Simulation summary

YbAgIn2 in Cmcm
functional: PET-OMat-S (machine-learned potential)
Debye temperature from elastic constants: 192.5 K

Sr4CaCdPNBi2 in P4mm, No. 99
functional: DFT-LDA
Debye temperature from elastic constants: 242.5 K

Ba2ZnPAs in P21/m
functional: PET-OMAD-S (machine-learned potential)
Debye temperature from elastic constants: 179.8 K

Ag2SiTe3 in P2_1/c, No. 14
functional: DFT (PBEsol)
Debye temperature from elastic constants: 159.4 K